## Al$_3$BN$_3$Sb (P3m1)
PBEsol results
remark: doubtful: the cell is unstable against strain in DFT
elastic stiffness coefficient c$_{11}$: 259.3 GPa
elastic stiffness coefficient c$_{12}$: 146.6 GPa
elastic stiffness coefficient c$_{13}$: 11.90 GPa
elastic stiffness coefficient c$_{33}$: 92.34 GPa
elastic stiffness coefficient c$_{44}$: -63.38 GPa

## LiCrSe2 (R3m)
PBEsol results
elastic stiffness coefficient c$_{11}$: 104.8 GPa
elastic stiffness coefficient c$_{12}$: 32.53 GPa
elastic stiffness coefficient c$_{13}$: 26.06 GPa
elastic stiffness coefficient c$_{33}$: 100.2 GPa
elastic stiffness coefficient c$_{44}$: -1.13 GPa
max. atomic spin moment m$_s$: 2.898 μB